We ran PBE on Ag2BrCl (P4/mmm) and found that its ρ_calc is 5.847 g/cc, its nearest-neighbor distance averaged over all atoms is 2.850 Å, its average distance d_avg from Br to the 6 nearest atoms is 2.865 Å and its average distance d_avg from Cl to the 6 nearest atoms is 2.865 Å.